First-principles data

Formula, Space group, Method, Result
PdY₃Si₃, C2/m, r²SCAN, calculated energy gap 0.00 eV
InTiSc₂N, P4/mmm, r²SCAN, CIELAB lightness 77; CIE a* -2; b* value 0.00; CIELAB chroma C* 2
AgGa3Al3, P-1, r²SCAN, "Drude plasma frequency 7.84 eV; square root of the mean-square Fermi velocity 10.7 ×10⁵ m/s; figure of merit ρ_0λ 9.13 ×10⁻¹⁶ Ω m²; min. plasma freq. 7.47 eV; ω_p,max 8.13 eV; ρ_0λ along the best axis 8.59 ×10⁻¹⁶ Ω m²"
Zr₂YbF₁₁, Ibam, r²SCAN, magnetization M 0.07 Bohr magnetons per atom
TaNb2W, P2/m, r²SCAN, Im ε_inter at ħω = 0.5 eV 73; Im ε_inter at ħω = 0.75 eV 29; Im ε_inter at ħω = 1 eV 14; Im ε_inter at ħω = 1.25 eV 12; Im ε_inter at ħω = 1.5 eV 15; Im ε_inter at ħω = 2 eV 20
MnFeB2, Pmc21, r²SCAN, E_f -0.37 eV/atom
Ti4FeIr5, P4/mmm, r²SCAN, unscreened Drude plasma energy 4.53 eV; smallest principal value of unscreened ħω_p 2.39 eV; lowest-energy plasmon 11.61 eV; solar absorptance at zero transmittance 44 %; fraction of daylight transmitted by a 10-nm-thick film 18 %; width of the energy range where the principal components of Re ε differ in sign 0.00 eV
NbCs₂I₅Br, I4mm, r2SCAN+rVV10, electron density-of-states effective mass 2.0 mₑ; 300 K effective density of conduction-band states N_C 7.3e+19 cm⁻³; spacing of the two lowest conduction bands in the spin channel of the CBM 0.07 eV; effective mass (holes) 7.5 mₑ; density-of-states mass m_d* for holes 5.5 mₑ; effective density of states in the valence band at room temperature 3.3e+20 cm⁻³